Within r2SCAN, Pb2SeTe in R-3m is found to have a lowest ω_opt(Γ) (< 0 if imaginary) of 23.13 cm⁻¹. La2CrFeO6 in P4/mmm was studied in vdW-DF-cx (remark: not the ground state; doubtful: it includes the strain energy of another functional's geometry), where its formation energy per atom equals -2.82 eV atom⁻¹. antifluorite Na2O (+4.5% [001]/[110] shear strain) was studied in PBEsol, where its m_e* equals 0.32 m0. Within PBEsol, InGaSb2 in P3m1 (-3% (10-10) biaxial strain) is found to have a lowest ω_opt(Γ) (< 0 if imaginary) of 20.68 cm⁻¹. NbMoTe4 in P-6m2 (+2.4% biaxial strain in the (0001) plane) was studied in vdW-DF-cx, where its density of states N(E) averaged over approximately E_F ± 0.2 eV equals 0.530 states/eV per atom. WMo3S8 in Imm2 (-1.5% (010) biaxial strain) was studied in PET-OMat-S+D3(BJ) (machine-learned potential), where its cell volume per atom equals 17.1 Å^3/atom. Ga2PAs in Cm was studied in r2SCAN, where its m_e* equals 0.08 m0. Within PBE+D3(BJ), tsumoite (BiTe) (+1.6% (0001) biaxial strain) is found to have an a of 4.497 Å, a cell length c of 23.40 Å, a D_calc of 8.182 g/cm3, a mean NN distance of 3.116 Å, a minimum distance from Te to its nearest neighbors of 3.088 Å and a longest Te–X distance (X = first-shell neighbor) of 3.264 Å. In experiments on unstrained BiTe (P-3m1), a = 6.47 Å (298 K). In experiments on unstrained BiTe (tsumoite, P-3m1), the density is 8.23 g/cm³ (calculated from X-ray cell). Within rSCAN, RuNiGe2 in P21/m (-1.2% (001) biaxial strain) is found to have a cell volume per atom of 14.0 Å^3/atom. Zr3SnO8 in Pm-3m was studied in RPBE (remark: doubtful: it includes the strain energy of another functional's geometry), where its formation energy per atom equals -2.63 eV atom⁻¹. Within HSE06, CSiO4 in P-3m1 is found to have a calculated bandgap of 3.80 eV. Within rSCAN, InBSb2 in R3m (remark: doubtful: it includes the strain energy of another functional's geometry) is found to have a formation energy per atom of 0.37 eV atom⁻¹.